Simulation summary

Within r2SCAN, the (110) surface of tetragonal PdCoLaP2 in P4/nmm, #129 (6.2 Å thick layer) is found to have an E_vac − E_F of 3.87 eV. The (10-11) surface of VCo6Ge6 in P6/mmm (11.2 Å film) was studied in PBEsol, where its E_vac − E_F equals 4.94 eV. Within r2SCAN, the (110) surface of tetragonal RuCr3 in P4/mmm, #123 (4.0 Å thick layer) (remark: doubtful) is found to have a DOS near E_F (about ±0.2 eV) of 0.839 states/eV per atom, a spin polarisation in the vicinity of the Fermi level of 56.11 % and a max. atomic spin moment m_s of 3.402 μ_B. Within WC, rhombohedral Sc2N in R-3m, #166 is found to have a DOS near E_F (about ±0.4 eV) of 0.820 states/eV per atom. Within HSE06, a neutral interstitial Ne atom in trigonal GaRbSbH in P3m1, #156 (36-atom host supercell, chemical potentials taken from the elemental phases) (remark: doubtful: it includes the strain energy of another functional's geometry) is found to have an E_f of 0.74 eV. Within PBEsol, a (10-11) film of MgSnP (about 8 Å thick (on the ordered crystal's own axes), with Pb for the outermost Sn) is found to have an average distance from each atom to its closest neighbor of 2.492 Å, a geometric thickness (center to center of the outermost atoms) of 6.989 Å and a nearest-neighbour separation between a substitutional atom and the host film of 2.552 Å. P substituting for S (2-fold site) in SrB2S4 in R-3 (1 in 24) was studied in r2SCAN (remark: doubtful: it includes the strain energy of another functional's geometry), where its energy of substitution equals 2.48 eV. hexagonal Zn2Ca in P6_3/mmc, #194 was studied in r2SCAN, where its DOS near E_F (about ±0.4 eV) equals 0.421 states/eV per atom. Within r2SCAN, LaRuSbO6 in P312 is found to have a lattice constant a of 5.274 Å and a lattice parameter c of 5.180 Å. Within PBEsol, orthorhombic Ga2Co in Cmcm, #63 is found to have a lowest Γ-point phonon frequency excluding acoustic modes (imaginary reported as negative) of 71.34 cm⁻¹. Within HSE06, rhombohedral Sn2Ir3Ti2 in R3m, #160 is found to have a DOS near E_F (about ±0.2 eV) of 0.859 states/eV per atom. Within SG4, the (110) surface of tetragonal Al4CuNi2Pt in P4mm, #99 (4.1 Å thick layer) (remark: doubtful: it includes the strain energy of another functional's geometry) is found to have a surface energy of 1.62 J m-2. A neutral Zr vacancy (site 4 of 4) in rhombohedral Sn5Ni5Zr4Sc in R3m, #160 (45-atom supercell) was studied in r2SCAN, where its DOS near E_F (about ±0.4 eV) equals 0.553 states/eV per atom. The (110) surface of rutile vanadium(IV) oxide in P4_2/mnm, #136 (6.4 Å thick layer) was studied in PBEsol, where its net magnetic moment μ equals 0.32 μB per atom. Within PET-OMat-S (machine-learned potential), trigonal Ga2MnMo3C2 in P3m1, #156 is found to have an average volume per atom of 12.9 Å³ per atom. Within HSE06, the (001) surface of monoclinic NbTa10 in C2/m, #12 (7.1 Å thick layer) is found to have an E_vac − E_F of 3.80 eV. Within mBEEF, trigonal AlCoFe in P3m1, #156 is found to have a DOS near E_F (about ±0.4 eV) of 0.659 states/eV per atom, a spin polarisation in the vicinity of the Fermi level of -35.34 % and a max. atomic spin moment m_s of 2.727 μ_B. Se replacing O (4-fold site) in perovskite lanthanum indium oxide (substitution level 1/24) was studied in HISS, where its calculated largest eigenvalue gap in the neighborhood of the Fermi level equals 4.423 eV and its calculated highest occupied to lowest unoccupied eigenvalue gap equals 4.423 eV. Within WC, the (11-20) surface of trigonal Al6Cu2CoRu in P3m1, #156 (6.1 Å thick layer) is found to have a DOS near E_F (about ±0.2 eV) of 0.550 states/eV per atom. Within PET-OMAD-S+D3(BJ) (machine-learned potential), ZrTiGe2O8 in Cmm2 is found to have an average volume per atom of 10.3 Å³ per atom. Within MACE-MPA-0 (machine-learned potential), Sc replacing In in tetragonal InAgMg2Te4 in I-42m, #121 (substitution level 1/5) is found to have an energy of substitution of -1.41 eV. The (010) surface of monoclinic Ni3TlO6 in C2/m, #12 (16.9 Å thick layer) was studied in r2SCAN, where its net magnetic moment μ equals 0.10 μB per atom. Within HSE06, neutral interstitial Be in rhombohedral Hg6BeTe7 in R3, #146 (28-atom host supercell, chemical potentials taken from the elemental phases) (remark: doubtful: it includes the strain energy of another functional's geometry) is found to have an E_f of 1.49 eV. Within HSE06, the (001) surface of BaMoO4 in P21/m (14.9 Å film) is found to have a VBM depth below vacuum of 6.68 eV. BaAg4Zn in P-6m2 was studied in r2SCAN+SOC, where its DOS near E_F (about ±0.4 eV) equals 0.383 states/eV per atom. The (100) surface of tetragonal TiSiSb in P4/nmm, #129 (9.0 Å thick layer) was studied in r2SCAN+D3(BJ)-ATM, where its surface energy equals 1.70 J m-2. Within HSE06+BSE, the (010) surface of orthorhombic magnesium telluride in Pmmn, #59 (7.0 Å thick layer) is found to have an exciton binding energy (lowest direct state) of 1.211 eV and a lowest bright exciton energy of 2.293 eV. Ta replacing Nb (site 3 of 5) in tetragonal SnVNb14 in P4/mmm, #123 (substitution level 1/28) was studied in r2SCAN+SOC, where its DOS near E_F (about ±0.4 eV) equals 1.106 states/eV per atom. The (101) surface of Ta5W4Al in P4/mmm (9.6 Å film) was studied in HSE06, where its calculated VBM–CBM gap equals 0.00 eV. A neutral P vacancy (site 1 of 2) in monoclinic Al3N2P in Cm, #8 (36-atom supercell) was studied in HSE06, where its calculated largest eigenvalue gap in the neighborhood of the Fermi level equals 0.654 eV, its calculated highest occupied to lowest unoccupied eigenvalue gap equals 0.654 eV, its total spin magnetic moment of the cell equals 1 μ_B and its max. atomic spin moment m_s equals 0.061 μ_B. Sc replacing Al (site 1 of 2) in D022 titanium trialuminide (substitution level 1/27) was studied in PBEsol, where its DOS near E_F (about ±0.4 eV) equals 0.508 states/eV per atom. monoclinic Na2KCsSe2 in P2_1/m, #11 was studied in MACE-MPA-0 (machine-learned potential), where its E_form equals -1.11 eV atom⁻¹.